Simulation summary

Formula	Space group	Functional	Result
La7P5S	No. 63	r2SCAN+rVV10	S 3p-band center vs. E_F (occupied states) -4.50 eV
LiSr2AtO6	No. 12	r2SCAN shifted to the HSE06 gap	long-wavelength index of refraction 1.97; electronic part of the relative permittivity (ε_el) 3.87; n(589 nm) 2.03; double refraction at long wavelengths 0.018; birefringence at 589 nm 0.022; Abbe value 17